crystal  functional  remark  result
AlN/GaN heterostructure at −1% strain (TiC gate, 13 ML barrier, In in layer 2 of the channel)  Ours   (LDA)  planes in order from the GaN  sheet density 21.2 10¹²/cm²; mean barrier height 2.33 eV; least buckling of a nitride plane 0.56 Å; depth of the electron gas 3.46 Å; subband splitting 0.947 eV
NbN on nitride planes Al·Al·Al·Al·Ga·Al·Ga·Al on GaN at +0% strain, In in channel plane 2  Ours   (LDA)  planes in order from the GaN  sheet density 10.2 10¹²/cm²; least buckling of a nitride plane 0.54 Å; depth of the electron gas 3.54 Å
TiN-gated GaN with an 8-monolayer nitride barrier (layer sequence 7×Al, 1×Ga) and In in channel monolayer 2 at strain ε = +0%  Ours   (PBE)  planes in order from the GaN  sheet density 15.1 10¹²/cm²; mean barrier height 1.79 eV; least buckling of a nitride plane 0.58 Å; depth of the electron gas 3.87 Å; subband splitting 0.807 eV
NbC on nitride planes Al·Al·Al·Al·Al·Al·Al·Al·Al·Ga on GaN at −2.4% strain, In in channel plane 3  GGA-PBEsol  planes in order from the GaN  sheet density 13.3 10¹²/cm²; least buckling of a nitride plane 0.60 Å; depth of the electron gas 5.79 Å